Simulation summary

B2GP-PLYP-D3(BJ)//ωB97X-D3(BJ) run on gaseous Ca(OH)2, name: dihydroxocalcium (remark: not checked against measurements) finished: vertical IE = 9.67 eV, adiabatic ionization energy = 8.97 eV, adiabatic electron affinity = 0.35 eV, anion vertical detachment energy = 0.49 eV
ωB97M-V//ωB97X-D3(BJ) run on gaseous AlMe(PH3), name: methyl(phosphine)aluminium (remark: not checked against measurements) finished: vertical IE = 7.13 eV, adiabatic ionization energy = 6.75 eV
CCSD(T)//ωB97X-D3(BJ) run on gaseous NiBr2, name: nickel dibromide (remark: not checked against measurements) finished: vertical IE = 10.73 eV, adiabatic electron affinity = 3.17 eV
B2GP-PLYP-D3(BJ)//ωB97X-D3(BJ) run on gaseous CClBr2I, name: dibromochloroiodomethane finished: vertical IE = 9.61 eV